Task: estimate the GGA-PBE result for NaLiBa2Pd2H6 (space group P-3m1, no. 164).
Answer: ΔHf -0.44 eV/atom

Q: What does GFN1-xTB (tight binding) give for fluorite-type CoSi2 (space group Fm-3m, no. 225) (+1.6% biaxial strain in the (001) plane, other dimensions held) (remark: without LO-TO splitting)?
A: The highest optical phonon frequency at Γ is 310 cm^-1.

Q: What does GGA-PBEsol give for Ag2PdSnO4 (space group I-4m2, no. 119)?
A: The lattice parameter a is 4.582 Å, the c lattice constant is 9.638 Å, the calculated density is 8.286 g/cm³ and the mean nearest-neighbour (NN) spacing is 2.120 Å.

Task: estimate the GGA-PBEsol result for SnGeSTe (space group R3m) (-1.2% biaxial strain in the (0001) plane).
Answer: perpendicular strain ε⊥ along the (0001) normal 1.351 %